First-principles data

Crystal & Case & Functional & Remark & Gibbs energy of activation at 25 °C taken as the largest increase from the reactants or any preceding minimum [kJ mol⁻¹] \\
\hline
aqueous cleavage of the Si-O bond of Si(OH)2-O in the ring Si(OH)2O(SiH2O)4 (a cluster model of SiO2) by water & 3 additional explicit water molecules, pure water, associative pathway, not the lowest one found & PBE0-D3(BJ)/SMD//B3LYP-D4 & this method missed its lab check & 77.6 \\